Computed values

Crystal	Case	Method	Remark	Result
(111) surface of silicon with one H atop every top-layer Si atom	etch step (*Si)3SiH + HF(g) + H2O(g) → (*Si)2SiHF + *SiH + H2O(g) (HF breaking the Si-Si back bond, with H2O as the proton's relay), surface area of 1.15 nm² per cell	ωB97M-V//r2SCAN+rVV10	r2SCAN+rVV10 missed its lab check on barriers	activation energy Ea, referenced to the adsorbed state 2.35 eV; energy of the transition state relative to the isolated reactants 1.72 eV; Ea,rev (from the adsorbed products) 2.25 eV
otherwise clean 2×1-reconstructed Si(001) with the first atom's dimer partner replaced by one C atom	reaction H* + H* → H2(g) (recombinative desorption) at neighbouring atoms of two dimers in one row (Si-H and Si-H), A = 2.36 nm² per surface cell	HSE06-D3(BJ)//r2SCAN+rVV10	r2SCAN+rVV10 missed its lab check on barriers	activation energy barrier (Ea) 2.14 eV; activation energy of the reverse reaction starting from the adsorbed products 0.48 eV
Ta2O5 (amorphous, OH coverage 4.7 nm⁻²)	reaction O-H* + HfCl4 → O-HfCl3* + HCl (first ligand exchange), in-plane supercell area of 1.27 nm²	rev-vdW-DF2//r2SCAN+rVV10	r2SCAN+rVV10 missed its lab check on barriers; one patch of a glass that a learned potential made	forward barrier from the adsorbed state 0.74 eV; ΔE‡ relative to separated reactants -1.21 eV; Ea,rev (from adsorbed products) 0.39 eV
clean Si(001)-(2×1) surface	reaction Si2H6(g) → Si2H5* + H* (dissociative adsorption; Si2H5 goes to the Si atom and H to the As atom) at the two atoms of one dimer (bare Si and bare As), A = 2.36 nm² per surface cell	RPBE//r2SCAN+rVV10	r2SCAN+rVV10 missed its lab check on barriers; a lower path may exist	Ea (relative to the adsorbed state) 1.00 eV; apparent activation energy (TS relative to the separated reactants) 1.14 eV; energetic span of the reaction path (largest rise from any state to a later one) 1.14 eV